- LiNbO3-type zinc metatitanate [R3c]: SevenNet-l3i5 (machine-learned potential) volume per atom 10.6 Å3/atom